Computed values

compound & symmetry & functional & bulk modulus [GPa] \\
\hline
hexagonal ScWC2 & P63/mmc, #194 & r²SCAN & 268 \\
monoclinic Mn3O2(TeO3)2 & C2/m, #12 & r2SCAN+U+rVV10 & 48 \\
Be2Ge2AsP3 & C2 & r²SCAN & 87 \\
rhombohedral K4CdAs2 & R-3m, #166 & r2SCAN+rVV10 & 17 \\